When the H2PO4⁻-assisted Si–O hydrolysis step in the aqueous etching of SiO2 (modeled by the Si(OH)2F-OSi(OH)3 cluster) (3 extra explicit H2O, [etchant] = 1 M, associative pathway) is calculated with r²SCAN-D4/SMD//B3LYP-D4 (remark: this method missed its lab check; in ωB97M-V/SMD it lies below a neighboring minimum, so is no barrier from that side), the ΔG‡ of TS2 (2 H transfers) measured from the separated reactants at 25 °C is 7.0 kJ/mol and the ΔG(isolated reactants → Si–O cleavage TS4) at 25 °C is 29.5 kJ/mol.

We ran HSE06 on r²SCAN geometries on an extra Al atom in amorphous SiOₓ with x = 1.75 (charge 0, mean over cells' lowest sites) (remark: not checked against measurements; the glass is a bond-switching model) and found that its solution energy referenced to the isolated Al atom is -1.20 eV.

We ran PBE0-D3(BJ)//ωB97X-D3(BJ) on the unimolecular decomposition of SnCl(OH)3(g) to Sn(OH)3(g) and Cl(g) (remark: not checked against measurements) and found that its bond dissociation energy at 0 K is 3.67 eV.

When an O vacancy with added 2 H near the interface of amorphous Al2O3 on amorphous InGaZn4O7 (1.0 Å into the amorphous InGaZn4O7 from interface 1) is calculated with hybrid DFT (HSE06) (remark: one site in one model; shallow levels aren't counted; the passivant doesn't stay bonded at the defect), the stable charge state at the VBM of amorphous InGaZn4O7 is 4 e and the q at EF = E_CBM of amorphous InGaZn4O7 is 2 e.

We ran transition-state theory on ωB97M-V//r²SCAN+rVV10 on the reaction O-H* + SiMe2(nBu)(NMe2) → O-SiMe2(nBu)* + HNMe2 (SiMe2(nBu)(NMe2) = butyl(dimethylamino)dimethylsilane) on OH-terminated amorphous Al2O3 (7.2 OH nm⁻²) (supercell area 2.22 nm², p_gas = 10 Pa) (remark: r2SCAN+rVV10 missed its lab check on sticking probabilities; a lower path may exist; one patch of a glass that a learned potential made; the slab has a lower form) and found that its Arrhenius activation energy at 250 °C, relative to the adsorbed state is 1.12 eV, its log10(k/s⁻¹) from the adsorbed state at 250 °C is 1.4, its log10 of the reverse rate constant in s⁻¹ at 250 °C is -2.5 and its log10 of the reactive sticking coefficient at 250 °C is -6.0.

We ran ωB97M-V//ωB97X-D3(BJ) on the gas-phase dissociation TaFCl⁻ → TaF + Cl⁻ (remark: not checked against measurements; a ground state's spin is unsure) and found that its dissociation energy D_0 is 2.84 eV.

We ran ωB97M-V with measured sublimation enthalpies on the reaction WF6(g) + 3/2 SiH2I2(g) → W(s) + 3/2 SiF4(g) + 3 HI(g) (remark: this method missed its lab check) and found that its reaction enthalpy ΔH at T = 298 K is -4.38 eV.

We ran one-shot HSE06 on r²SCAN+rVV10 orbitals and geometries on a free-standing (110) film of 8 cation layers cut from polar orthorhombic (Pca21) ZrO2 (polar axis c, with 1 × (O replaced by NH) on each face per 37 Å² cell) (remark: this method missed its lab check; sensitive to the arrangement of H; the k-mesh can miss a band edge) and found that its ionization energy (IE) from the bulk VBM to the mean vacuum level of the two faces is 6.77 eV.